Calculated properties

r2SCAN+rVV10 with HSE06 band edges gives PbClF(001) [P4/nmm]/Te(10-10) [P3_121] a valence offset (film less substrate) of -3.25 eV and a conduction offset (film less substrate) of 0.622 eV.
r2SCAN+rVV10 with HSE06 band edges gives LiBr(100) [Fm-3m]/Ho2O2Se(01-11) [P-3m1] (remark: 4f levels left out) a valence offset (film less substrate) of -1.81 eV and a conduction offset (film less substrate) of 1.36 eV.
r2SCAN+rVV10 with HSE06 band edges gives KCl(100) [Fm-3m]/SrGd2O4(001) [Pnma] (remark: 4f levels left out) a valence offset (film less substrate) of -1.77 eV and a conduction offset (film less substrate) of -0.260 eV.
r2SCAN+rVV10 with HSE06 band edges predicts that Ba2ZnSb2(110) [Ibam]/MnTe(0001) [P6_3/mmc] has a valence offset (film less substrate) of 0.801 eV and a conduction offset (film less substrate) of 0.351 eV.
r2SCAN+rVV10 with HSE06 band edges gives La2O3(0001) [P-3m1]/LaOF(101) [P4/nmm] a valence offset (film less substrate) of 0.0195 eV and a conduction offset (film less substrate) of -1.10 eV.
r2SCAN+rVV10 with HSE06 band edges predicts that PbI2(0001) [P6_3mc] [4H polytype]/K2PdCl4(100) [P4/mmm], fit 2 has a valence offset (film less substrate) of -0.522 eV and a conduction offset (film less substrate) of -1.37 eV.
r2SCAN+rVV10 with HSE06 band edges gives La2O3(0001) [P-3m1]/Ca2SnO4(010) [Pbam] a valence offset (film less substrate) of 0.188 eV and a conduction offset (film less substrate) of 0.987 eV.
r2SCAN+rVV10 with HSE06 band edges gives InAs(110) [F-43m]/LaYO3(100) [Pnma], fit 2 a valence offset (film less substrate) of 2.36 eV and a conduction offset (film less substrate) of -3.71 eV.
r2SCAN+rVV10 with HSE06 band edges predicts that RbF(100) [Fm-3m]/Te2O5(100) [P2_1] has a valence offset (film less substrate) of 1.50 eV and a conduction offset (film less substrate) of 5.91 eV.
r2SCAN+rVV10 with HSE06 band edges gives MgSb2O6(100) [P4_2/mnm]/TeO2(101) [P4_12_12] a valence offset (film less substrate) of -1.77 eV and a conduction offset (film less substrate) of -2.62 eV.
r2SCAN+rVV10 with HSE06 band edges gives CdSe(11-20) [P6_3mc]/ZnP2(001) [P4_32_12] a valence offset (film less substrate) of -0.322 eV and a conduction offset (film less substrate) of -0.990 eV.
r2SCAN+rVV10 with HSE06 band edges gives AlN(11-20) [P6_3mc]/KDyS2(10-14) [R-3m] (remark: 4f levels left out) a valence offset (film less substrate) of -0.559 eV and a conduction offset (film less substrate) of 1.92 eV.
r2SCAN+rVV10 with HSE06 band edges gives NaCl(100) [Fm-3m]/CsPbCl3(100) [Pm-3m] a valence offset (film less substrate) of -2.74 eV and a conduction offset (film less substrate) of 2.39 eV.
r2SCAN+rVV10 with HSE06 band edges predicts that BaS(100) [Fm-3m]/LaSF(001) [P4/nmm] has a valence offset (film less substrate) of 1.44 eV and a conduction offset (film less substrate) of 2.15 eV.
r2SCAN+rVV10 with HSE06 band edges predicts that Cs2HgO2(110) [I4/mmm]/AlNbO4(20-1) [C2/m] has a valence offset (film less substrate) of 1.06 eV and a conduction offset (film less substrate) of -0.648 eV.
r2SCAN+rVV10 with HSE06 band edges predicts that MgF2(110) [P4_2/mnm]/Ge(100) [Fd-3m], fit 2 has a valence offset (film less substrate) of -6.56 eV and a conduction offset (film less substrate) of 2.41 eV.